Computed values

Crystal	Space group	System	Functional	Result	lab value
beta1-NiZn	P4/mmm	-	r²SCAN	density 8.91 g/cm³; cohesive energy 3.32 eV/atom; states at Fermi level 0.27 per eV per atom	-
Eu4Be3Si5	P-6m2	-	r²SCAN	density 5.40 g/cm³; energy above competing phases 5 meV/atom; cohesive energy 4.16 eV/atom; states at Fermi level 0.62 per eV per atom	-
CoI2	Pna21	transition: Néel	r²SCAN+U+rVV10 fit to orders, Monte Carlo	Néel temperature by the fit to orders 79 K	CoI2 (CdI2 type, P-3m1): Néel temperature 12 K
orthorhombic CoHf6Si3	Immm	-	r²SCAN	volume 18 Å³ per atom	-
orthorhombic Cd2AgCsTe3	Ama2	-	r²SCAN+rVV10	energy of formation -0.6 eV per atom	-
Ni2AlSi	P63/mmc	compare: mixture	LDA against the same mixture	energy in LDA above the mixture of its competing phases -11 meV per atom	-
trigonal Be2ZrC2	P-3m1	-	r²SCAN+rVV10	energy of formation -0.5 eV per atom	-
tetragonal AuCsBr3 perovskite	I4/mmm	compare: elements	GGA-PBE	volume in PBE 37.21 Å³ per atom; formation energy in PBE -0.915 eV per atom	-